{"compound": "La8GeSe3S4(0001) surface", "space_group": "R-3m", "system": "outermost layer 4 La, subsurface GeSe3", "method": "r2SCAN+rVV10", "work function φ [eV]": 3.36}
{"compound": "BaAgZn intermetallic", "space_group": "P-6m2", "system": "(10-11) facet, outermost layer Zn, subsurface Ba", "method": "r2SCAN", "work function φ [eV]": 2.63}
{"compound": "La4ZnIn3 intermetallic", "space_group": "P4/mmm", "system": "(100) facet, outermost layer half a layer of La, subsurface ZnIn3", "method": "r2SCAN", "work function φ [eV]": 2.59}
{"compound": "Y11Ni4In9", "space_group": "Cmmm", "system": "(010) surface, ending in half a plane of In over 2 Y", "method": "r2SCAN", "work function φ [eV]": 3.64}
{"compound": "ScMn4Al8 intermetallic", "space_group": "I4/mmm", "system": "(110) facet, outermost layer 2 Al, subsurface 2 Al and ScMn2", "method": "r2SCAN", "work function φ [eV]": 4.42}
{"compound": "ruthenium silicide Ru2Si3", "space_group": "Pbcn", "system": "(100) facet, outermost layer Si, subsurface Si and Ru", "method": "r2SCAN", "work function φ [eV]": 4.89}
{"compound": "D03 FeCo3(100) surface", "system": "outermost layer FeCo, subsurface 2 Co", "method": "r2SCAN", "work function φ [eV]": 3.86}
{"compound": "TmAuIn intermetallic", "space_group": "P-62m", "system": "(10-10) facet, outermost layer In, subsurface Au", "method": "r2SCAN", "work function φ [eV]": 4.46}
{"compound": "trigonal V6C5(0001) surface", "system": "outermost layer half a layer of C, subsurface 3 V", "method": "r2SCAN", "work function φ [eV]": 5.23}
{"compound": "Ca2MgIr4Ge3", "space_group": "P-4m2", "system": "(100) surface, ending in CaMgIr2Ge over CaIr2Ge2", "method": "r2SCAN", "work function φ [eV]": 3.78}
{"compound": "Heusler Co2MnSi(110) surface", "system": "outermost layer Co2MnSi, subsurface Co2MnSi", "method": "r2SCAN", "work function φ [eV]": 4.71}
{"compound": "MnCo2", "space_group": "Cmcm", "system": "(010) surface, ending in Co over Mn", "method": "r2SCAN", "work function φ [eV]": 4.45}
{"compound": "copper ruthenium oxide CuRu2O6", "space_group": "P42/mnm", "system": "(101) facet, outermost layer O, subsurface RuO", "method": "r2SCAN", "work function φ [eV]": 6.40}
{"compound": "ScNiPtCu intermetallic", "space_group": "Pmmm", "system": "(001) facet, outermost layer ScNi, subsurface PtCu", "method": "r2SCAN", "work function φ [eV]": 3.79}
{"compound": "Zr3Pd2PtIn3 intermetallic", "space_group": "P-62m", "system": "(10-10) facet, outermost layer In, subsurface Pd", "method": "r2SCAN", "work function φ [eV]": 4.50}
{"compound": "ScGeSe(001) surface", "space_group": "P4/nmm", "system": "outermost layer Se, subsurface Sc", "method": "r2SCAN", "work function φ [eV]": 5.68}
{"compound": "Mg2Pt intermetallic", "space_group": "I4/mcm", "system": "(110) facet, outermost layer half a layer of Mg, subsurface Mg", "method": "r2SCAN", "work function φ [eV]": 3.47}
{"compound": "Mo3Te2Se2S2", "space_group": "P3m1", "system": "(0001) surface, ending in Te over Mo, Te and S", "method": "r2SCAN+rVV10", "work function φ [eV]": 4.60}
{"compound": "Mg5Rh intermetallic", "space_group": "C2/m", "system": "(100) facet, outermost layer Mg, subsurface Mg and MgRh", "method": "r2SCAN", "work function φ [eV]": 3.02}
{"compound": "chromium titanium sulfide CrTi3S6", "space_group": "R-3", "system": "(11-26) facet, outermost layer 3 S, subsurface CrTi3", "method": "r2SCAN", "work function φ [eV]": 4.72}
{"compound": "La6Ni6P17", "space_group": "I-43m", "system": "(110) surface, ending in 2 P over 2 Ni", "method": "r2SCAN", "work function φ [eV]": 4.09}
{"compound": "V3Mn2Ru", "space_group": "P4/mmm", "system": "(100) surface, ending in 3 V over Mn2Ru", "method": "r2SCAN", "work function φ [eV]": 3.46}
{"compound": "titanium tantalum oxide Ti3TaO8", "space_group": "P2", "system": "(001) facet, outermost layer 2 O, subsurface Ti, Ti, 2 O, 2 O and Ti", "method": "r2SCAN", "work function φ [eV]": 4.27}
{"compound": "rock-salt YSe", "space_group": "Fm-3m", "system": "(110) surface, ending in half a plane of YSe over YSe", "method": "r2SCAN", "work function φ [eV]": 2.46}